DFT results

DFT-r2SCAN predicts that the (01-12) surface of Ca3CoRhO6 (R-3c) has a surface energy per unit area of 1.14 J/m².
DFT-r2SCAN predicts that the (11-20) surface of CdMnS2 (P3m1) has a surface energy per unit area of 0.48 J/m².
DFT-r2SCAN gives a (110)-oriented zircon-type HfO4Si surface a surface energy per unit area of 1.51 J/m².
r2SCAN+rVV10 predicts that a (001)-oriented CuIn3P2Te2 surface (P-4m2) has a surface energy per unit area of 0.42 J/m².